Simulation summary

- Hg2 Mg3 Te6 Zn1 (Cm, No. 8): MACE-MPA-0 (machine-learned potential) mean atomic volume 34.7 Å3/atom
- Fe3 Ni4 (R3, No. 146): MACE-MPA-0 (machine-learned potential) G_Hill 77.35 GPa, Hill-averaged Young's modulus 202.3 GPa, second-order elastic constant C11 310.0 GPa, second-order elastic constant C12 118.9 GPa, second-order elastic constant C13 98.95 GPa, second-order elastic constant C33 326.5 GPa
- Au (I4/mmm, No. 139): r²SCAN density of electronic states g(E) within roughly 0.2 eV on either side of the Fermi level 0.268 states/eV per atom, average Fermi velocity 14.59 10⁵ m/s, second-order elastic constant C11 141.0 GPa, second-order elastic constant C13 145.7 GPa, second-order elastic constant C44 31.09 GPa
- Ge3 N8 Si3 (R3, No. 146), -1.5% (0001) biaxial strain: PET-MAD-S 1.6+D3(BJ) (machine-learned potential) mean atomic volume 10.0 Å3/atom
- Ba3Ag2Bi4 (C2/m): HSE frequency of the lowest Γ-point optical mode (negative values denote imaginary frequencies) 27.63 1/cm
- Ag2CuSbSe4 (Amm2): HSE calculated energy gap 0.00 eV
- Al2 Ir1 Mn2 Pt1 Rh2 (P-4m2, No. 115), P-4m2-type order, 33% pairs of dissimilar atoms: r²SCAN calculated energy gap 0.00 eV
- S8 W5 (C2/m, No. 12): PET-MAD-S 1.6 (machine-learned potential) mean atomic volume 17.2 Å3/atom